DFT results

amorphous mixed oxide of indium, gallium and zinc in the atomic proportions 5:1:6, Zn atom (bonded to 4 O at 1.92 to 2.15 Å), no defects, quench #7; LAK on r2SCAN geometries (remark: such values missed their lab check; a learned potential made the glass); C_Q (e²qQ/h) of ⁶⁷Zn -23.5 MHz
indium zinc oxide (amorphous, 1 In per 5 Zn), Zn atom (bonded to 4 O; 3.39 Å from the defect) at an O vacancy (charge 0; the missing O was bonded to 1 In and 3 Zn; nearest metals In at 2.1 Å, Zn at 2.2 Å, Zn at 2.5 Å, Zn at 2.7 Å and Zn at 3.1 Å); LAK on r2SCAN geometries (remark: such values missed their lab check; a learned potential made the glass; it may ionize in a larger cell; the sign means little, as η is near 1); C_Q (e²qQ/h) of ⁶⁷Zn 16.8 MHz
amorphous mixed oxide of indium, gallium and zinc in the atomic proportions 1:3:2, Zn atom (with a share of the trapped electrons; neighbours O at 1.96, 2.02 and 2.10 Å; nearest metal Zn at 2.48 Å; 1.66 Å from the defect) at an O vacancy with one H 2.6 Å away (charge -1; as H on metal; the missing O was bonded to 1 Ga and 3 Zn; the metals nearest to the vacant site are Ga at 1.5 Å, Zn at 1.7 Å, Zn at 1.8 Å, Zn at 3.0 Å and Ga at 3.3 Å); LAK on r2SCAN geometries (remark: such values missed their lab check; a learned potential made the glass; metals trap two of the electrons, and in HSE06 such forms are almost never as stable as charge +1; the sign means little, as η is near 1); C_Q (e²qQ/h) of ⁶⁷Zn 16.2 MHz; electric field gradient asymmetry parameter 0.89
indium zinc oxide (amorphous, 1 In per 2 Zn), Zn atom (neighbours O at 1.90, 1.91 and 1.93 Å; nearest metal Zn at 2.97 Å; 2.21 Å from the defect) at an O vacancy (charge +2; the missing O was bonded to 3 In and 1 Zn; nearest metals In at 2.2 Å, Zn at 2.2 Å, In at 2.5 Å, In at 2.5 Å and Zn at 3.2 Å); DFT (r2SCAN) (remark: such values missed their lab check; a learned potential made the glass; includes a lasting rearrangement of the glass); C_Q (e²qQ/h) of ⁶⁷Zn 48.5 MHz; electric field gradient asymmetry parameter 0.23
gallium zinc oxide (amorphous, 2 Ga per 1 Zn), Zn atom (bonded to 4 O; 3.96 Å from the defect) at an O vacancy (charge +2; the missing O was bonded to 2 Ga and 1 Zn; nearest metals Zn at 2.2 Å, Ga at 2.7 Å, Ga at 3.3 Å, Ga at 3.5 Å and Zn at 3.5 Å); LAK on r2SCAN geometries (remark: such values missed their lab check; a learned potential made the glass; the sign means little, as η is near 1); C_Q (e²qQ/h) of ⁶⁷Zn 29.7 MHz
amorphous mixed oxide of indium, gallium and zinc in the atomic proportions 1:1:2, Zn atom (bonded to 4 O; 3.89 Å from the defect) at an O vacancy holding one H (charge +1; as H on metal; the missing O was bonded to 1 In and 2 Zn; nearest metals Zn at 1.9 Å, Zn at 1.9 Å, In at 2.8 Å, Ga at 3.2 Å and Ga at 3.4 Å); HSE06 on r2SCAN geometries (remark: such values missed their lab check; a learned potential made the glass); C_Q (e²qQ/h) of ⁶⁷Zn 31.3 MHz
amorphous Ga-Zn oxide (Ga:Zn = 5:1), Zn atom (bonded to 5 O; 3.88 Å from the defect) at an O vacancy holding one H (charge -1; as H on metal; the missing O was bonded to 3 Ga; nearest metals Ga at 1.6 Å, Ga at 2.1 Å, Ga at 2.2 Å, Zn at 3.2 Å and Ga at 3.6 Å); DFT (r2SCAN) (remark: such values missed their lab check; a learned potential made the glass; metals trap two of the electrons); C_Q (e²qQ/h) of ⁶⁷Zn -18.1 MHz; electric field gradient asymmetry parameter 0.75
gallium zinc oxide (amorphous, 1 Ga per 1 Zn), Zn atom (bonded to 4 O; 2.40 Å from the defect) at interstitial H (charge -1; as a hydroxyl; nearest metals Zn at 2.4 Å, Ga at 2.5 Å, Ga at 2.6 Å, Zn at 2.6 Å and Ga at 2.9 Å); HSE06 on r2SCAN geometries (remark: such values missed their lab check; a learned potential made the glass; metals trap two of the electrons; the sign means little, as η is near 1); C_Q (e²qQ/h) of ⁶⁷Zn 16.4 MHz
gallium zinc oxide (amorphous, 1 Ga per 2 Zn), Zn atom (bonded to 3 O and 1 H; to 5 O without the defect; 1.72 Å from the defect) at an O vacancy holding one H (charge +1; as H on metal; the missing O was bonded to 1 Ga and 3 Zn; nearest metals Zn at 1.7 Å, Zn at 2.3 Å, Zn at 2.5 Å, Zn at 2.6 Å and Ga at 3.3 Å); DFT (r2SCAN) (remark: such values missed their lab check; a learned potential made the glass; includes a lasting rearrangement of the glass); C_Q (e²qQ/h) of ⁶⁷Zn 7.0 MHz; electric field gradient asymmetry parameter 0.77
indium zinc oxide (amorphous, 1 In per 1 Zn), Zn atom (bonded to 4 O; 3.44 Å from the defect) at an O vacancy holding one H (charge -1; as H on metal; the missing O was bonded to 3 In; nearest metals In at 2.1 Å, In at 2.2 Å, In at 2.3 Å, Zn at 3.1 Å and Zn at 3.2 Å); HSE06 on r2SCAN geometries (remark: such values missed their lab check; a learned potential made the glass; it may ionize in a larger cell; metals trap two of the electrons, and in HSE06 such forms are almost never as stable as charge +1); C_Q (e²qQ/h) of ⁶⁷Zn 35.8 MHz
amorphous mixed oxide of indium, gallium and zinc in the atomic proportions 2:1:3, Zn atom (bonded to 4 O; 3.97 Å from the defect) at an O vacancy holding two H (charge 0; as two H on metals; the missing O was bonded to 3 In and 1 Zn; nearest metals In at 2.0 Å, In at 2.1 Å, Zn at 2.5 Å, In at 2.6 Å and Zn at 3.2 Å); HSE06 on r2SCAN geometries (remark: such values missed their lab check; a learned potential made the glass); C_Q (e²qQ/h) of ⁶⁷Zn -26.8 MHz
amorphous mixed oxide of indium, gallium and zinc in the atomic proportions 1:3:6, Zn atom (bonded to 4 O at 1.94 to 2.09 Å), no defects, quench #6; LAK on r2SCAN geometries (remark: such values missed their lab check; a learned potential made the glass); C_Q (e²qQ/h) of ⁶⁷Zn 21.8 MHz
amorphous In-Zn oxide (In:Zn = 2:1), Zn atom (bonded to 4 O; 3.65 Å from the defect) (the higher in coupling of 2 such) at an O vacancy (charge +2; the missing O was bonded to 1 In and 3 Zn; nearest metals Zn at 1.9 Å, Zn at 2.3 Å, Zn at 2.4 Å, In at 2.5 Å and In at 3.3 Å); LAK on r2SCAN geometries (remark: such values missed their lab check; a learned potential made the glass); C_Q (e²qQ/h) of ⁶⁷Zn 15.4 MHz
amorphous mixed oxide of indium, gallium and zinc in the atomic proportions 1:1:4, Zn atom (bonded to 5 O and 1 H; to 5 O without the defect; 1.78 Å from the defect) at interstitial H (charge -1; as H on metal; nearest metals Zn at 1.6 Å, Zn at 1.8 Å, Zn at 2.7 Å, Zn at 3.0 Å and Ga at 3.1 Å); HSE06 on r2SCAN geometries (remark: such values missed their lab check; a learned potential made the glass; usually not the lowest form at this charge); C_Q (e²qQ/h) of ⁶⁷Zn 22.0 MHz
indium zinc oxide (amorphous, 1 In per 3 Zn), Zn atom (bonded to 4 O; 3.55 Å from the defect) at an O vacancy with one H 3.4 Å away (charge -1; as H on metal; the missing O was bonded to 4 Zn; the metals nearest to the vacant site are In at 1.8 Å, Zn at 1.9 Å, Zn at 1.9 Å, Zn at 2.7 Å and Zn at 3.1 Å); HSE06 on r2SCAN geometries (remark: such values missed their lab check; a learned potential made the glass; it may ionize in a larger cell; metals trap two of the electrons, and in HSE06 such forms are almost never as stable as charge +1); C_Q (e²qQ/h) of ⁶⁷Zn 25.9 MHz
amorphous mixed oxide of indium, gallium and zinc in the atomic proportions 3:2:1, Zn atom (bonded to 4 O at 1.93 to 2.02 Å) (the higher in coupling of 2 such), no defects, quench #7; r2SCAN with semicore states (remark: such values missed their lab check; a learned potential made the glass); C_Q (e²qQ/h) of ⁶⁷Zn 25.8 MHz